Within r2SCAN+rVV10, Sc7Ni2Te2 in Imm2 is found to have a G of 40 GPa and a Young's modulus of 104 GPa.
NaSr5Ge5N2 in Pmmn was studied in r2SCAN, where its G equals 30 GPa and its Young's modulus equals 74 GPa.
Within r2SCAN+U+rVV10, CaCuF4 in I4/mcm is found to have a G of 39 GPa and a Young's modulus of 102 GPa.
Within r2SCAN, ScIrGe in Pnma is found to have a G of 78 GPa and a Young's modulus of 202 GPa.
Within r2SCAN, CaGa2Se4 in Cccm is found to have a G of 21 GPa and a Young's modulus of 54 GPa.
Bi8Te3 in R-3m was studied in r2SCAN+rVV10, where its G equals 19 GPa and its Young's modulus equals 49 GPa.
Ho2GaTe in Cmcm was studied in r2SCAN+rVV10, where its G equals 46 GPa and its Young's modulus equals 114 GPa.
Y3HgTe2 in Immm was studied in r2SCAN+rVV10, where its G equals 34 GPa and its Young's modulus equals 86 GPa.
Mg24Ni7MnO32 in Pm-3m was studied in r2SCAN+U, where its G equals 128 GPa and its Young's modulus equals 309 GPa.
TiV4W in F-43m was studied in r2SCAN, where its G equals 34 GPa and its Young's modulus equals 97 GPa.
Mg3MnO4 in I4/mmm was studied in r2SCAN+U, where its G equals 111 GPa and its Young's modulus equals 271 GPa.
Ba5Sb2O2 in Cc was studied in r2SCAN, where its G equals 15 GPa and its Young's modulus equals 39 GPa.
Within r2SCAN, W3Si4 in I4/mmm is found to have a G of 192 GPa and a Young's modulus of 458 GPa.
Within r2SCAN, K3Ta4O12 in Im-3m is found to have a G of 124 GPa and a Young's modulus of 311 GPa.
lutetium hafnate in C2/m was studied in r2SCAN, where its G equals 29 GPa and its Young's modulus equals 82 GPa.
Rb2LiTlCl6 in Fm-3m was studied in r2SCAN+rVV10, where its G equals 15 GPa and its Young's modulus equals 38 GPa.
KV3O7 in C2/m was studied in r2SCAN+U, where its G equals 41 GPa and its Young's modulus equals 103 GPa.
Within r2SCAN, BaSnTeO6 in P312 is found to have a G of 41 GPa and a Young's modulus of 108 GPa.
Pt2Sn3 in P63/mmc was studied in r2SCAN+rVV10, where its G equals 37 GPa and its Young's modulus equals 101 GPa.
Within r2SCAN, LaRu2AsN in Cmcm is found to have a G of 69 GPa and a Young's modulus of 183 GPa.
Ag3TaS4 in P-43m was studied in r2SCAN, where its G equals 11 GPa and its Young's modulus equals 28 GPa.
Ag4Ge in I4/m was studied in r2SCAN, where its G equals 14 GPa and its Young's modulus equals 41 GPa.
Within r2SCAN+U, Sr7W16AsO48 in P1 is found to have a G of 37 GPa and a Young's modulus of 97 GPa.
Within r2SCAN, Sc3Ru3BP2 in P-62m is found to have a G of 117 GPa and a Young's modulus of 290 GPa.